Simulation summary

Ti3Mg2 (space group R-3m) by EAM (force field) → mean atomic volume 19.4 Å³ per atom
ordered Sn<sub>0.375</sub>Ge<sub>0.625</sub> (space group P-4m2), -1.5% biaxial strain parallel to (110) by r²SCAN (remark: without LO-TO splitting) → highest optical phonon frequency at Γ 262 cm^-1
CaSr<sub>2</sub>BaSe<sub>4</sub> (space group P2/m) by rev-vdW-DF2 (remark: without LO-TO splitting) → highest optical phonon frequency at Γ 190 cm^-1
inverse perovskite InTi<sub>3</sub>N by HSE06 → lowest ω<sub>opt</sub>(Γ) (< 0 if imaginary) 114.3 cm^-1
In<sub>2</sub>TaTi (space group P4/mmm) by GGA-PBEsol (remark: doubtful) → average v<sub>F</sub> 3.700 10⁵ m/s
In<sub>5</sub>Ti<sub>3</sub> (space group Pmmm) by GGA-PBEsol → mean atomic volume 19.4 Å³ per atom
ZnAg<sub>2</sub>GeTe<sub>4</sub> (space group I-4) by PET-OMAD-S (machine-learned potential) (remark: without LO-TO splitting) → highest optical phonon frequency at Γ 211 cm^-1
In2Al2AsBi3 (space group P-4m2) by r²SCAN → volumetric mass density 6.296 g cm⁻³, mean distance to the closest neighbouring atom 2.732 Å, unit-cell parameter a 4.504 Å, cell length c 12.81 Å, mean distance d<sub>avg</sub> of the 4 nearest atoms from the Bi site 2.830 Å
ordered NbW<sub>0.5</sub>Mo<sub>0.5</sub> (space group P4/mmm) by HSE06 → mean atomic volume 16.5 Å³ per atom
NbTiB<sub>4</sub> (space group Pmma), superlattice, 2/2 stacking by r²SCAN → room-temperature resistivity 9.0 μΩ-cm
ZrGeO4 (space group Cmmm), +1.5% biaxial strain in the (001) plane, other dimensions held by HSE06+BSE → n(589 nm) with excitonic effects 2.157
NbRuIrCo (space group Pmmm), at 6 GPa by HISS (remark: without LO-TO splitting) → highest optical phonon frequency at Γ 254 cm^-1
PtSSe (space group C2/m) by HSE06 → computed direct gap E<sub>g</sub>,dir 1.668 eV
Cd<sub>2</sub>BaCs<sub>2</sub>Se<sub>4</sub> (space group C2/m), under uniaxial strain of +3.6% in the [100] direction, other dimensions fixed by GGA-PBEsol → lowest ω<sub>opt</sub>(Γ) (< 0 if imaginary) 32.36 cm^-1, mean high-frequency relative permittivity 5.099, directionally averaged long-wavelength refractive index 2.258
IrTi<sub>2</sub>Si<sub>5</sub> (space group C222) by PET-OMat-S (machine-learned potential) → G<sub>Hill</sub> 68.59 GPa, Young's modulus (Voigt–Reuss–Hill average) 177.6 GPa, ν<sub>H</sub> 0.295, polycrystalline longitudinal sound velocity 6.085 km s⁻¹, speed of sound (shear waves, polycrystal) 3.282 km s⁻¹, Θ<sub>D</sub> (elastic) 452.9 K
SiSn3O8 (space group C2/m) by r²SCAN → G<sub>Hill</sub> 116.3 GPa, Young's modulus (Voigt–Reuss–Hill average) 297.3 GPa, ν<sub>H</sub> 0.278, polycrystalline longitudinal sound velocity 7.641 km s⁻¹, speed of sound (shear waves, polycrystal) 4.236 km s⁻¹